Calculated properties

compound  space group  case  theory  result
FePd4  I4/m  -  r²SCAN+DMFT at 600 K with a fixed double counting  relative change in resistivity for a tenfold reduction in the assumed scattering rate 32 %; electronic thermal conductivity κ_e in the paramagnetic state at 600 K from DMFT 21.3 W/m·K
CoPd2Cu  P-6m2  double counting: fixed, bands: r2scan, kelvin: 600  r²SCAN+DMFT at 600 K with a fixed double counting  relative change in resistivity for a tenfold reduction in the assumed scattering rate 18 %; thermoelectric power factor S²σ of the paramagnetic phase at 600 K from DMFT 8.1 μW/(cm K²); electronic thermal conductivity κ_e in the paramagnetic state at 600 K from DMFT 24.6 W/m·K
CoPt8  I4/mmm  double counting: fixed, bands: r2scan, kelvin: 600  r²SCAN+DMFT at 600 K with a fixed double counting  relative change in resistivity for a tenfold reduction in the assumed scattering rate 57 %
MnFeSi3  P-4c2, tetragonal  double counting: fixed, bands: r2scan, kelvin: 600  r²SCAN+DMFT at 600 K with a fixed double counting  relative change in resistivity for a tenfold reduction in the assumed scattering rate 19 %; thermoelectric power factor S²σ of the paramagnetic phase at 600 K from DMFT 4.2 μW/(cm K²); electronic thermal conductivity κ_e in the paramagnetic state at 600 K from DMFT 3.4 W/m·K